1. low-density amorphous InGaZnO4 (5.24 g/cm³), Ga atom (bonded to 4 O at 1.81 to 1.86 Å) (the lower in coupling of 2 such), quenched structure 8, no defects: HSE06 on r²SCAN geometries (remark: such values missed their lab check; a learned potential made the glass) gallium-71 quadrupolar coupling C_Q -7.3 MHz